Simulation summary

wurtzite GaN (P63mc), P on N's site next to interstitial F, net spin 0 μB at charge +1 and 1 μB at charge 0 by DD-r2SCAN (remark: one charge is never the lowest (negative U)) -> configuration coordinate displacement ΔQ for the +1/0 transition 6.02 amu^½ Å, maximum displacement of any atom between the q = +1 and q = 0 geometries 0.83 Å
wurtzite AlN (P63mc), Tc on Al's site, net spin 4 μB at charge 0 and 5 μB at charge -1, in a metastable form at charge 0 by DD-r2SCAN -> configuration coordinate displacement ΔQ for the 0/-1 transition 1.99 amu^½ Å, maximum displacement of any atom between the q = 0 and q = -1 geometries 0.27 Å
monoclinic HfO2 (P21/c), Sn on Hf's site next to Ta on Hf's site, net spin 0 μB at charge -1 and 1 μB at charge -2, in a metastable form at charge -1 by DD-r2SCAN -> configuration coordinate displacement ΔQ for the -1/-2 transition 1.72 amu^½ Å, maximum displacement of any atom between the q = -1 and q = -2 geometries 0.12 Å